aqueous species MoO₃(HPO₄)²⁻, tetrahedral, singlet, ligand bound by 1 phosphoryl O, protonated at phosphoryl O; ligand, in any protonation state: phosphate
functional: ωB97M-V/SMD//B3LYP-D4 with no outer waters
Mo partial atomic charge (IAO): 1.87 e
HPO₄ ligand charge (IAO): -1.49 e
mean intrinsic atomic orbital (IAO) charge per oxo group: -0.79 e
net atomic charge of the most positive H from IAO population analysis: 0.424 e

aqueous species Mo(C₃H₂O₄)(H₂O)₄⁺, octahedral, quartet, ligand bound by 2 carboxyl O; ligand, in any protonation state: malonate
functional: ωB97M-V/SMD//B3LYP-D4 with no outer waters
Mo partial atomic charge (IAO): 1.52 e
malonate group charge from IAO analysis: -1.32 e
mean IAO partial charge on the H₂O ligands: 0.20 e
net atomic charge of the most positive H from IAO population analysis: 0.448 e
integrated spin density on Mo: 2.84